{"formula": "ScCuGe", "sg": "P-62m", "xc": "PBEsol, at 300 K with vibrations", "vibrationally corrected PBEsol equilibrium volume at room temperature [Å³ per atom]": 15.91}